- (101) surface of α-cristobalite SiO$_{2}$ with 4.9 Q³ silanols/nm², band of the Si-O stretch of O bonded to Hf and Si (mixed with the Hf-O stretch of O bonded to Hf and Si; one mode per cell) at the reacting site after the step Hf-O-H* + ZrCl4 → Hf-O-ZrCl3* + HCl (earlier: HfCl4 binds at O-H and loses Cl as HCl, then H2O replaces the grafted group's Cl with OH, releasing HCl (three times)), cell area 1.6 nm²: r2SCAN+rVV10 (remark: not checked against measurements; the product may have lower forms) per-cell infrared absorption intensity for light polarized normal to the surface 260 km/mol
- In$_{2}$O$_{3}$(111) (bixbyite, hydroxylated, 3.4 bridging OH/nm²), band of the bend of OH bonded to two In (one mode per cell) at the reacting site before the step O-H* + HfCl4 → O-HfCl3* + HCl, cell area 1.8 nm²: rev-vdW-DF2 (remark: not checked against measurements) per-cell infrared absorption intensity for light polarized normal to the surface 0.1 km/mol
- amorphous Al$_{2}$O$_{3}$ with 7.2 OH/nm², band of the bend of OH bonded to Al (mixed with the Al-O stretch of OH bonded to Al; the higher in wavenumber of 2 such; 2 modes per cell), cell area 1.1 nm²: rev-vdW-DF2 (remark: not checked against measurements; one small patch, and a learned potential made the glass) per-cell infrared absorption intensity for light polarized normal to the surface 7.0 km/mol
- GaN(0001), with OH on three in four of the top Ga atoms and H2O on the rest, band of the rock of OH2 bonded to Ga (3 modes per cell), 1.0 nm² cell: rev-vdW-DF2 (remark: not checked against measurements; the slab has an unscreened polarization field) per-cell infrared absorption intensity for light polarized normal to the surface 5.6 km/mol
- clean 2×1-reconstructed Si(001) surface, band of the symmetric C-H stretch of CH3 bonded to Si (one mode per cell) at the reacting site after the step SiH3CH3(g) → SiH2CH3* + H* (at neighbouring atoms of two dimers in one row (bare Si and bare Ge)), cell area 2.4 nm²: r2SCAN+rVV10 (remark: not checked against measurements; this method's intensities are noisy on Si and Ge, and weak ones by twofold or more; the product may have lower forms) per-cell infrared absorption intensity for light polarized normal to the surface 2.6 km/mol
- (0001) surface of β-Si$_{3}$N$_{4}$ bearing 6.0 NH$_{2}$ and 6.0 NH per square nanometer, band of the rock of SiH3 bonded to N (mixed with the skeletal bend at Si bonded to four N; the higher in wavenumber of 2 such; one mode per cell) at the reacting site after the step N-H* + SiH3(NiPr2) → N-SiH3* + HNiPr2, cell area 1.5 nm²: DFT-PBEsol (remark: not checked against measurements; the product may have lower forms) per-cell infrared absorption intensity for light polarized normal to the surface 19 km/mol
- hydroxyl-covered monoclinic HfO$_{2}$(001) with 7.6 bridged OH groups per nm², band of the O-H stretch of weakly hydrogen-bonded OH bonded to two Hf (2 modes per cell) at the reacting site after the step O-H* + HfCl4 → O-HfCl3* + HCl, cell area 1.1 nm²: DFT-PBEsol (remark: not checked against measurements; the product may have lower forms; rough, from few k-points) IR band intensity per simulation cell (sum over both field directions parallel to the surface) 1100 km/mol
- bare AlN(10-10), band of the umbrella of CH3 bonded to Al and Si (mixed with the umbrella of CH3 bonded to Si; one mode per cell) at the reacting site after the step SiMe3(NMe2) → SiMe3* + NMe2*, cell area 0.9 nm²: r2SCAN+rVV10 (remark: not checked against measurements; the product may have lower forms) per-cell infrared absorption intensity for light polarized normal to the surface 22 km/mol
- 4H-SiC(0001) surface with each topmost Si atom terminated by one OH group, band of the O-H stretch of weakly hydrogen-bonded OH bonded to Si (one mode per cell) at the reacting site after the step O-H* + SiMe3(NMe2) → O-SiMe3* + HNMe2, cell area 1.0 nm²: rev-vdW-DF2 (remark: not checked against measurements; an idealized termination; the product may have lower forms) per-cell infrared absorption intensity for light polarized normal to the surface 15 km/mol
- diamond(100)-(2×1), with one H on each dimer atom, band of the C-H stretch of CH bonded to three C (mixed with the motion of the slab's own bonds; 16 modes per cell), 1.0 nm² cell: DFT-PBEsol (remark: not checked against measurements) per-cell infrared absorption intensity for light polarized normal to the surface 130 km/mol
- adsorbate-free Ru(0001), band of the antisymmetric deformation of CH3 bonded to three Ru (the higher in wavenumber of 2 such; one mode per cell) at the reacting site before the step Me* + H* → CH4 (earlier: CH4 dissociates at a bond to H), cell area 1.0 nm²: rev-vdW-DF2 (remark: not checked against measurements) per-cell infrared absorption intensity for light polarized normal to the surface 0.5 km/mol
- Si$_{0.5}$Ge$_{0.5}$(100)-(2×1) with the single dangling bond of every dimer atom passivated by H, band of the rock of CH3 bonded to N (the 3rd highest in wavenumber of 3 such; 6 modes per cell) at the reacting site after the step Si-H* + Hf(NMe2)4 → Si-Hf(NMe2)3* + HNMe2, cell area 1.2 nm²: r2SCAN+rVV10 (remark: not checked against measurements; this method's intensities are noisy on Si and Ge, and weak ones by twofold or more; one random arrangement of the alloy; the product may have lower forms) per-cell infrared absorption intensity for light polarized normal to the surface 2.4 km/mol
- otherwise H-covered Si0.25Ge0.75(001)-2×1, band of the symmetric Ge-H stretch of GeH3 bonded to Si (2 modes per cell) at the reacting site after the step Ge2H6(g) → GeH3* + GeH3* (at the two atoms of one dimer (bare Si and bare Si)), 2.5 nm² cell: r2SCAN+rVV10 (remark: not checked against measurements; this method's intensities are noisy on Si and Ge, and weak ones by twofold or more; the product may have lower forms) per-cell infrared absorption intensity for light polarized normal to the surface 57 km/mol